Calculated properties

r²SCAN+rVV10 predicts that Cd₂MnTe₃ [P3m1, no. 156] has a number of electrons in occupied 5p states per Te atom of 5.1 and a barycentre of the filled part of the Te 5p band referenced to the valence band edge Ev of -2.09 eV.
DFT-r2SCAN predicts that LiSr₂Be(B₂O₅)(BO₃) [P2₁/c, no. 14] has a theoretical energy gap of 5.43 eV.
DFT-r2SCAN gives La₂HfPt₄Ge₃ [P-4m2, no. 115] a number of electrons in occupied 5d states per Pt atom of 8.9, a centroid of the occupied Pt 5d PDOS (EF = 0) of -3.94 eV, a number of electrons in occupied 4s states per Ge atom of 1.4, a centroid of the occupied Ge 4s PDOS (EF = 0) of -9.31 eV, a number of electrons in occupied 4p states per Ge atom of 2.9 and a centroid of the occupied Ge 4p PDOS (EF = 0) of -3.69 eV.
DFT-r2SCAN gives ordered Y₃SiSe₀.₅S₁.₅ [C2/m, no. 12] an imaginary part of the interband dielectric function at 3 eV of 7.1 and an imaginary part of the interband dielectric function at 5 eV of 6.1.
DFT-HSE06 gives Li₄Be₃(PO₄)₃Cl [P-43n, no. 218] a theoretical energy gap of 8.17 eV.
DFT-r2SCAN predicts that Sc3Fe2Sn4 [C2/m] has a number of electrons in occupied 5p states per Sn atom of 3.1 and a centroid of the occupied Sn 5p PDOS (EF = 0) of -2.80 eV.
r²SCAN+rVV10 predicts that C₁₀H₁₂MnN₂O₆ [C2/c, no. 15] has a principal EFG component Vzz at the N site of -6.53 ×10²¹ V/m², a ηQ(N) of 0.31, a magnitude of CQ(N) of 3.23 MHz, a highest pure quadrupole resonance frequency of nitrogen of 2.68 MHz, a principal EFG component Vzz at the Mn site of -1.25 ×10²¹ V/m² and a ηQ(Mn) of 0.05.
DFT-r2SCAN predicts that AgPbBiF₆ [P-31c, no. 163] has a density of states effective mass for electrons of 2.9 m0, an effective conduction band density of states (300 K) of 1.3e+20 cm^-3, a spacing of the two lowest CBs of 0.10 eV, a hole eff. mass of 8.5 m0, a density-of-states mass md* for holes of 9.5 m0 and an effective density of states at the valence band edge at 300 K of 7.4e+20 cm^-3.
r²SCAN+rVV10 predicts that HgO [P3221] has a number of electrons in occupied 5d states per Hg atom of 9.7, a barycentre of the filled part of the Hg 5d band referenced to the valence band edge Ev of -5.52 eV, a number of electrons in occupied 2p states per O atom of 5.1 and a barycentre of the filled part of the O 2p band referenced to the valence band edge Ev of -2.53 eV.
r²SCAN+rVV10 predicts that Sr₄InN [Cmcm, no. 63] has a log-log slope of magnetic moment versus volume of 1.28 and a bulk modulus of 22.8 GPa.
r²SCAN+U gives BaHo₂CoO₅ [Pnma, no. 62] a ΔE to next VB (same spin) of 0.00 eV.
DFT-r2SCAN predicts that Sc4HfN4 [I4/m] has an average Bader charge of Sc of 1.70 e, an average Bader charge of Hf of 1.06 e and an average Bader charge of N of -1.97 e.